AlBSb$_{2}$ (Pmma, No. 51) by MACE-MPA-0 (machine-learned potential) (remark: doubtful: it includes the strain energy of another functional's geometry) -> formation energy 0.63 eV/atom